## wurtzite ZnO (P63mc), Na on Zn's site next to a vacancy of O, net spin 0 μB at charge +1 and 1 μB at charge 0
HISS + one-dimensional multiphonon theory with HSE06 coupling results
remark: one charge is never the lowest (negative U); from an extrapolated curve; other routes probably dominate; near or past the s-wave limit, so it only shows fast capture; such values missed their lab check badly, and real capture can be far faster
direct multiphonon electron capture cross-section at 300 K, charge state +1: 6e-14 cm²

## ZB GaAs, hydrogen–magnesium defect pair (H_i–Mg_Ga), total spin moment of 1 μB in the -1 charge state and 0 μB in the -2 charge state, with a metastable structure in the -1 charge state
HISS + one-dimensional multiphonon theory with HSE06 coupling results
remark: one charge is never the lowest (negative U); the pair isn't bound at some charges; from an extrapolated curve; other routes probably dominate; such values missed their lab check badly, and real capture can be far faster
direct multiphonon electron capture cross-section at 300 K, charge state -1: 2.4e-23 cm²
hole-capture cross section of the -2 charge state at 300 K, direct multiphonon process: 4.1e-14 cm²

## wurtzite GaN (P6_3mc, no. 186), vacancy–cadmium defect pair (V_Ga–Cd_Ga), total spin moment of 0 μB in the 0 charge state and 1 μB in the -1 charge state, with a metastable structure in the -1 charge state
HISS + one-dimensional multiphonon theory with HSE06 coupling results
remark: the same atoms are lower as another defect; a lower electronic state was found; from an extrapolated curve; other routes probably dominate; such values missed their lab check badly, and real capture can be far faster
hole-capture cross section of the -1 charge state at 300 K, direct multiphonon process: 4.3e-18 cm²

## ordered Hf0.5Zr0.5O2 (Pc, no. 7), hafnium vacancy, total magnetic moment 1 μB for q = -1 and 0 μB for q = -2
HISS + one-dimensional multiphonon theory with HSE06 coupling results
remark: the host also self-traps holes; from an extrapolated curve; near or past the s-wave limit, so it only shows fast capture; such values missed their lab check badly, and real capture can be far faster
hole-capture cross section of the -2 charge state at 300 K, direct multiphonon process: 8.8e-15 cm²

## monoclinic HfO2 (P2_1/c, no. 14), lanthanum–carbon defect pair (La_Hf–C_O), at the O site with 3 Hf neighbors (average distance 2.08 Å), spin moment 2 μB in the +1 charge state and 1 μB in the 0 charge state, with the 0 charge state in a metastable structure
r2SCAN + one-dimensional multiphonon theory with HSE06 coupling results
remark: it has rearranged away from the named sites; one charge is never the lowest (negative U); other routes probably dominate; such values missed their lab check badly, and real capture can be far faster
direct multiphonon electron capture cross-section at 300 K, charge state +1: 1e-21 cm²

## 4H-SiC, complex of a carbon vacancy and a vanadium dopant on a silicon site, h site of C, k site of Si, net magnetization 0 μB in the -1 charge state and 1 μB in the -2 charge state, -1 charge state in a metastable structure
r2SCAN + one-dimensional multiphonon theory with HSE06 coupling results
remark: may be a broken-symmetry spin state; such values missed their lab check badly, and real capture can be far faster
direct multiphonon electron capture cross-section at 300 K, charge state -1: 2.3e-18 cm²

## α-Al2O3 (R-3c), C on O's site next to interstitial H, net spin 1 μB at charge +2 and 0 μB at charge +1, in a metastable form at charge +2
HSE06 + one-dimensional multiphonon theory results
remark: one charge is never the lowest (negative U); such values missed their lab check badly, and real capture can be far faster
hole-capture cross section of the +1 charge state at 300 K, direct multiphonon process: 2.7e-18 cm²
hole-capture cross section of the +1 charge state at 150 K, direct multiphonon process: 3.7e-19 cm²
hole-capture cross section of the +1 charge state at 450 K, direct multiphonon process: 6.5e-18 cm²
direct multiphonon rate coefficient for hole capture at T = 300 K into the defect with initial charge q = +1: 2.2e-11 cm³/s
E_a(σ_p) near 300 K, q = +1 before capture: 0.06 eV

## monoclinic ZrO2, arsenic dopant on an oxygen site, at the O site with 4 Zr neighbors (average distance 2.21 Å), spin moment 0 μB in the +5 charge state and 1 μB in the +4 charge state, with the +5 charge state in a metastable structure
HISS + one-dimensional multiphonon theory with HSE06 coupling results
remark: it has rearranged away from the named sites; one charge is never the lowest (negative U); an unsure charge correction; the carrier changes its orbital on the way; one vibration describes it poorly; the host also self-traps holes; the repulsion is overstated; such values missed their lab check badly, and real capture can be far faster
hole-capture cross section of the +4 charge state at 300 K, direct multiphonon process: 1.7e-23 cm²

## c-Si, lithium–platinum defect pair (Li_i–Pt_Si), total magnetic moment 1 μB for q = 0 and 2 μB for q = -1
r2SCAN + one-dimensional multiphonon theory with HSE06 coupling results
remark: the spin is unsure; the carrier changes its orbital on the way; such values missed their lab check badly, and real capture can be far faster
direct multiphonon electron capture cross-section at 300 K, charge state 0: 8.1e-16 cm²

## rutile (TiO2), magnesium dopant on a titanium site, total magnetic moment 1 μB for q = -1 and 0 μB for q = -2
DD-r2SCAN + one-dimensional multiphonon theory with HSE06 coupling results
remark: one charge is never the lowest (negative U); depends on the cell's size; the host also self-traps holes; from an extrapolated curve; other routes probably dominate; such values missed their lab check badly, and real capture can be far faster
hole-capture cross section of the -2 charge state at 300 K, direct multiphonon process: 3.6e-16 cm²

## low quartz (SiO2), vacancy–germanium defect pair (V_O–Ge_Si), total magnetic moment 0 μB for q = +2 and 1 μB for q = +1
DD-r2SCAN + one-dimensional multiphonon theory with HSE06 coupling results
remark: one charge is never the lowest (negative U); an unsure charge correction; the carrier changes its orbital on the way; one vibration describes it poorly; from an extrapolated curve; other routes probably dominate; such values missed their lab check badly, and real capture can be far faster
direct multiphonon electron capture cross-section at 300 K, charge state +2: 6.8e-21 cm²